{"compound": "Mn2CoIrNi5", "space_group": "Cm", "method": "DFT (PBEsol)", "R(589 nm) [%]": 69.77, "RI at 589 nm": 3.037, "RI at 193 nm": 1.115, "k at 193 nm": 2.002}
{"compound": "Ir2Si", "space_group": "Pnma", "system": "Sb_Si, 1 out of 8", "method": "MS1", "remark": "doubtful: it includes the strain energy of another functional's geometry", "ΔE_sub [eV]": 2.5}